Within DFT-r2SCAN, MgZr5Sn3 (space group P63/mcm) is found to have a nearest neighbours (Mg–Zr) of 2.94 Å, a nearest neighbours (Zr–Sn) of 2.95 Å and a nearest neighbours (Zr–Zr) of 2.99 Å.

Within DFT-r2SCAN, Ca3SiN3H (space group C2/c) is found to have a nearest neighbours (Si–N) of 1.72 Å, a nearest neighbours (Ca–N) of 2.33 Å and a nearest neighbours (Ca–H) of 2.37 Å.

Ti2AuZn3 (space group Fmmm) was studied in DFT-r2SCAN, where its nearest neighbours (Zn–Zn) equals 2.44 Å, its nearest neighbours (Au–Zn) equals 2.55 Å and its nearest neighbours (Ti–Ti) equals 2.83 Å.

Na4NpO2(CO3)3 (space group Cc) was studied in r2SCAN+U, where its nearest neighbours (C–O) equals 1.25 Å, its nearest neighbours (Np–O) equals 1.80 Å and its nearest neighbours (Na–O) equals 2.31 Å.

Within DFT-r2SCAN, MgZr4Se8 (space group C2/m) is found to have a nearest neighbours (Zr–Se) of 2.66 Å and a nearest neighbours (Mg–Se) of 2.72 Å.

RbCaAlTe3 (space group Cmcm) was studied in r2SCAN+rVV10, where its nearest neighbours (Al–Te) equals 2.58 Å, its nearest neighbours (Ca–Te) equals 3.16 Å and its nearest neighbours (Rb–Te) equals 3.69 Å.

Within r2SCAN+rVV10, Cs6AgCl5 (space group C2/m) is found to have a nearest neighbours (Cs–Cl) of 3.39 Å and a nearest neighbours (Cs–Ag) of 3.61 Å.

Bi4I (space group C2/m) was studied in r2SCAN+rVV10, where its nearest neighbours (Bi–Bi) equals 3.02 Å and its nearest neighbours (Bi–I) equals 3.09 Å.